Computed values

- amorphous indium gallium zinc oxide with an atomic ratio of In:Ga:Zn = 10:1:1, O atom (bonded to 2 In and 2 Zn at 2.01 to 2.20 Å), defect-free, melt-quenched sample 6: r2SCAN with semicore states (remark: such values missed their lab check; a learned potential made the glass; the sign means little, as η is near 1) ¹⁷O quadrupolar coupling constant C_Q 2.53 MHz
- ScAl in Pm-3m, Ni on Al's site: DFT-r2SCAN (remark: not checked against measurements) solution energy of Ni relative to bulk Ni and bulk Al 0.20 eV